Simulation summary

LaFeAl2O6 (Fm-3m); PBEsol (remark: not the ground state); largest single-site spin moment (m_max) 3.774 μ_B
cubic perovskite potassium trifluoronickelate (Pm-3m); PBE+U; largest single-site spin moment (m_max) 1.855 μ_B; vs measured: ordered moment 1.9 μB (perovskite, for Ni, neutron diffraction)
Mg2CrBiO6 (Cmcm); r2SCAN; largest single-site spin moment (m_max) 0.980 μ_B
thortveitite-type Mn2P2O7 (C2/m), +1% biaxial strain in the (100) plane; PBE; largest single-site spin moment (m_max) 4.513 μ_B